Crystal  Symmetry  Functional  Lowest ω_opt(Γ) (< 0 if imaginary) [1/cm]
Sc3GaC  P63/mmc  MACE-MPA-0 (machine-learned potential)  65.99